First-principles data

* GeO2 on Ge(001), Ge atom (bonded to 3 Ge at 2.48 to 2.54 Å; 4.7 Å from the defect's centre; 2.1 Å into the Ge from the interface) at interstitial H (charge -1; 5.0 Å into the Ge from the interface) in a stack: HSE06 ΔSCF (remark: atoms' shifts narrowly missed their lab check; one small model of the interface) Ge 2p binding energy minus its mean over interior atoms of the germanium without the defect -0.83 eV
* reaction Al(hfac)(CH3)* → Al(hfac)* + CH3* on Rh(100), hfac: hexafluoroacetylacetonate: r2SCAN+rVV10//rev-vdW-DF2 (remark: the same calculation in rev-vdW-DF2 missed its lab check) forward activation barrier from the adsorbed reactant 0.65 eV
* OH-saturated 4H-SiC(0001), each outermost Si carrying one OH, ordered monolayer of the aminosilane C15H35NOSi (O-H* + R-SiMe2(NMe2) → O-SiMe2R* + HNMe2, R = 11-hydroxyundecyl): rev-vdW-DF2 (remark: this kind of calculation missed its lab check; on the hexagonally stacked one of this polytype's two terraces; at one density or more, the reference surface relaxed to a lower form) most favourable monolayer density in terms of energy per molecule (of 2.04, 2.44 and 3.05) 2.04 molecules/nm²
* AbA BcB-stacked Janus bilayer WSSe (S-W-Se/Se-W-S), biaxially strained by +4%, stacking written from the bottom layer up, anion sites capitalized: rev-vdW-DF2 with spin-orbit coupling (remark: not checked against measurements) valence band splitting at the K point (top two bands) 68 meV, V_top − V_bottom (mean electrostatic potential at each layer's atoms) -53.6 mV
* clean W(110) surface, Cl atom (bonded to 3 W of the surface) of reacted SiH3Cl (split into SiH3 (on W) and Cl (on W)), surface coverage 0.88 nm⁻²: RPBE ΔSCF on r2SCAN+rVV10 geometries (remark: not checked against measurements; other products may be lower) Cl 2p3/2 binding energy shift relative to Cl bonded to Si in gas-phase SiH3Cl (work function of the adsorbate-free surface added) -1.88 eV
* N replacing O near the interface of an amorphous Al2O3 layer on amorphous In3GaZn2O8, layer: amorphous In3GaZn2O8, distance from interface 1: 2.4 Å, bonded atoms: 2 Ga + 1 Zn: DFT-HSE06 (remark: one site in one model; a metastable level; the glass itself may hold the carrier; includes a wider rearrangement of the stack; not converged with the cell's size; this method missed its lab check) (+4/+3) charge transition level above the VBM of amorphous In3GaZn2O8 1.97 eV, E_c − E(+4/+3), amorphous In3GaZn2O8 0.29 eV, (+4/+3) charge transition level above the VBM of amorphous Al2O3 1.82 eV, E_c − E(+4/+3), amorphous Al2O3 3.62 eV, (+3/+2) charge transition level above the VBM of amorphous In3GaZn2O8 1.75 eV, E_c − E(+3/+2), amorphous In3GaZn2O8 0.52 eV
* amorphous Ga-Zn oxide (Ga:Zn = 1:1), O atom (neighbours Ga at 1.85 Å (which has 4 O), Ga at 1.94 Å (4 O), Ga at 2.00 Å (5 O), Zn at 2.13 Å (4 O); 3.28 Å from the defect) at an O vacancy (charge +2; the missing O was bonded to 2 Ga and 1 Zn; nearest metals Ga at 2.7 Å, Ga at 3.2 Å, Ga at 3.3 Å, Zn at 3.4 Å and Ga at 3.5 Å): HSE06 on r2SCAN geometries (remark: such values missed their lab check; a learned potential made the glass; includes a lasting rearrangement of the glass; the sign means little, as η is near 1) oxygen-17 quadrupolar coupling C_Q 2.16 MHz, electric-field-gradient (EFG) asymmetry η 0.90
* Al(C2H5)2Cl adsorbed on Al/Ru-terminated RuAl(110): RPBE//rev-vdW-DF2 (remark: the same calculation in rev-vdW-DF2 missed its lab check; some starts fell apart, so it may be short-lived) adsorbate binding energy (negative = attractive) -0.75 eV, formation energy ΔE_f with respect to solid aluminum and gaseous CH4, HCl and H2 1.39 eV
* interstitial H near the interface of amorphous HfO2 on monolayer WS2, 0.4 Å into the monolayer WS2 from interface 1, bonded to 1 O at charge +1, bonded to 1 Hf at charge -1: TASK (remark: one site in one model; one charge is only metastable; the same calculation in HSE06 missed its lab check) defect level (+1/0) above the valence band edge of monolayer WS2 3.88 eV
* adsorbate-free MgO(100), one impact of a neutral 15 eV Ar atom, incident along the normal, on a line that passes 1.09 Å from O at the top and 1.11 Å from Mg at the top, slab at 0 K: r2SCAN molecular dynamics (remark: one trajectory, not a mean) maximum depth d_max of Ar below the topmost host atom (negative above it) -0.85 Å, minimum projectile–Mg distance along the trajectory 1.78 Å, minimum projectile–O distance along the trajectory 1.93 Å
* F-terminated bixbyite Y2O3(111) (3.1 F nm⁻²), ligand transfer F* + AlCl(CH3)2 → CH3* + AlFCl(CH3), which hands CH3 to a top Y atom (originally bonded to 3 O and 3 F), 1.94 nm^2 surface supercell: RPBE//r2SCAN+rVV10 (remark: not checked against measurements; the ligand ends on another atom) reaction energy from the separated reactants to the separated products 1.03 eV
* amorphous In-Zn mixed oxide with a molar In-to-Zn ratio of 1:1, Zn atom (bonded to 5 O and 1 H; to 5 O without the defect; 2.13 Å from the defect) at interstitial H (charge -1; as H on metal; nearest metals Zn at 1.7 Å, Zn at 1.7 Å, Zn at 2.1 Å, In at 3.4 Å and Zn at 3.5 Å): HSE06 on r2SCAN geometries (remark: such values missed their lab check; a learned potential made the glass; usually not the lowest form at this charge; includes a lasting rearrangement of the glass) ⁶⁷Zn quadrupolar coupling constant C_Q 27.7 MHz
* the intermediate in the aqueous cleavage of the Si-O bond of Si(CH3)2-O in the ring Si(CH3)2O(SiH2O)3 (a cluster model of a low-k organosilicate) by OH⁻, 3 further explicit waters, etchant at 1 mol/L, associative path; at this point: adduct: ωB97M-V/SMD//B3LYP-D4 Si-O Wiberg bond order (bond to the leaving group) 0.40, intrinsic atomic orbital (IAO) charge on the Si center 1.64 e, IAO charge on the leaving O -1.01 e
* aqueous dissociation step [As(C3H2O4)(OH)4]⁻ = [AsO2(C3H2O4)(OH)]²⁻ + H2O + H⁺, ligand, in any protonation state: malonate: DLPNO-CCSD(T)/CBS//B3LYP-D4 plus ωB97M-V/SMD solvation with no outer waters and a literature proton hydration energy (remark: the same calculation in ωB97M-V/SMD missed its lab check; the method's mean absolute error on like measurements is 4.4 log units) acidity constant pK_a at 25 °C 4.4
* m-HfO2, substitutional W on the Hf site next to a native O interstitial, charge -1, spin 1/2, about C1 symmetry, nucleus: W with 8 O at 1.96 to 2.33 Å, part of the defect and with the most spin: DD-PBE0 on HSE06 geometries (remark: transition-metal guests' couplings missed their lab check; the orbital term is left out, and may be large; the isotropic part lacks core polarization) anisotropic ¹⁸³W hyperfine coupling constant b (A∥ = a + 2b) 32.0 MHz
* amorphous In-Zn mixed oxide with a molar In-to-Zn ratio of 1:3, O atom (bonded to 2 In and 2 Zn; 3.20 Å from the defect) at interstitial H (charge -1; as H on metal; nearest metals Zn at 1.6 Å, Zn at 1.9 Å, In at 2.2 Å, Zn at 3.0 Å and Zn at 3.1 Å): DFT-r2SCAN (remark: such values missed their lab check; a learned potential made the glass; usually not the lowest form at this charge) oxygen-17 quadrupolar coupling C_Q 1.69 MHz, electric-field-gradient (EFG) asymmetry η 0.28
* cubic GaP, substitutional N on the P site next to a vacancy on the P sublattice, charge 0, spin 1/2, about C1 symmetry, nucleus: Ga with 1 N at 2.06 Å and 2 P at 2.44 to 2.45 Å, with the most spin: DFT-HSE06 (remark: this charge is never the stable one; the isotropic part lacks core polarization) principal value of A(⁶⁹Ga) closest to zero 2260 MHz, ⁶⁹Ga principal hyperfine coupling constant (second largest in magnitude) 2267 MHz, largest-magnitude principal value of the ⁶⁹Ga hyperfine tensor 2468 MHz
* reaction Ir(cyclo[CCHCHCHCH])* → Ir* + cyclo[CCHCHCHCH]* on Si-terminated IrSi(011) (axes b < a < c) precovered with 15.3 Si per nm², cell cross-section 1.57 nm^2: rev-vdW-DF2 (remark: this method missed its lab check on clean surfaces' barriers; the saddle has no imaginary mode on a rigid slab; the layer is metastable) difference in gas-referenced transition-state energy between the covered and clean surfaces (covered − clean) -1.59 eV
* amorphous In-Zn mixed oxide with a molar In-to-Zn ratio of 1:5, O atom (bonded to 1 In and 3 Zn; 3.13 Å from the defect) at an O vacancy with one H 2.2 Å away (charge -1; as H on metal; the missing O was bonded to 4 Zn; the metals nearest to the vacant site are Zn at 1.6 Å, Zn at 1.6 Å, Zn at 1.9 Å, Zn at 2.3 Å and Zn at 3.4 Å): HSE06 on r2SCAN geometries (remark: such values missed their lab check; a learned potential made the glass; it may ionize in a larger cell; metals trap two of the electrons, and in HSE06 such forms are almost never as stable as charge +1) oxygen-17 quadrupolar coupling C_Q -2.42 MHz
* reaction CoH(PF3)4(g) + 2 SiH2Cl2(g) → CoSi2(s) + 4 PF3(g) + 1/2 H2(g) + 4 HCl(g): ωB97M-V with measured sublimation enthalpies and rev-vdW-DF2's formation energy of the solid (remark: this method missed its lab check) change in enthalpy on reaction, ΔH, at 298 K 2.29 eV
* Gd-doped polar orthorhombic HfO2 (Pca2₁) with Gd on 12.5% of cation sites and charge-compensating vacancies on 3.12% of O sites, Hf28Gd4O62 SQS supercell, one configuration, matched to the polar phase's (001) plane at 0% biaxial strain, own lowest-energy orientation: r2SCAN+rVV10 effective coordination number (ECN) of Gd 6.8, mean Gd bond length 2.317 Å, effective coordination number (ECN) of Hf 6.5, mean Hf bond length 2.125 Å, effective coordination number (ECN) of O 3.3, mean O bond length 2.138 Å
* Sc substituting for one Cu atom at a depth of 1.2 Å in Cu(110): rev-vdW-DF2 (remark: this method missed its lab check on pure metals) reaction energy ΔE for host + Sc(s) → Sc-substituted host + Cu(s) -0.50 eV, ΔE_seg (this site minus the equivalent site at 3.7 Å depth) -0.31 eV
* bare Mo(110), ordered monolayer of the phosphonic acid C11H26NO3P (R-PO(OH)2 → RPO3H* + ½ H2, R = 11-aminoundecyl), 3.58 molecules per nm², 1 per cell: BEEF-vdW on rev-vdW-DF2 geometries (remark: not checked against measurements) reaction energy per molecule relative to the uncoated surface and gas-phase molecules (negative = favorable) -2.92 eV, WF of the uncoated surface 4.79 eV
* β-Si3N4(0001) with 6.0 Si–H bonds and 6.0 NH groups per nm², recoil ejection of N from the surface, N bonded to 3 Si atoms of the slab and 1.01 Å lower than the highest atom, initial velocity along the outward normal, 1.50 nm² supercell, T = 0 K: r2SCAN molecular dynamics (remark: not checked against measurements; from the kinematics of one elastic head-on hit from behind, so not a sputtering threshold) lowest helium-ion bombardment energy capable of producing the threshold recoil 18.5 eV, lowest neon-ion bombardment energy capable of producing the threshold recoil 13.2 eV, lowest argon-ion bombardment energy capable of producing the threshold recoil 16.7 eV, lowest krypton-ion bombardment energy capable of producing the threshold recoil 26.1 eV, lowest xenon-ion bombardment energy capable of producing the threshold recoil 36.8 eV, min. e-beam energy for threshold recoil 76.1 keV